compound & method & remark & segregation energy referenced to the identical defect in bulk NiSi (negative values favor segregation) [eV] \\
\hline
O_i migration along the (111) twin boundary of MnP-structure NiSi & r²SCAN & not checked against measurements; some host atoms leave their sites in the lowest form & -1.97 \\